First-principles data

[DFT-r2SCAN] cubic manganese diselenide (Pa3̄, #205), (001) surface plane, t_film = 11.6 Å (remark: not the ground state; doubtful: it includes the strain energy of another functional's geometry): surface energy γ = -0.07 J/m^2
[DFT-PBE] orthorhombic SiGe (Pnma, #62), (100) surface plane, H-terminated 16.3 Å slab: electron affinity (EA) = 3.89 eV